Formula; System; Functional; Remark; Energy of mixing from W2MoS3Se3 and W2MoTe3Se3 as such sheets [meV/atom]
W₂MoTeS₂Se₃; 2D form; PBE+rVV10L; doubtful: it includes the strain energy of another functional's geometry; 8.674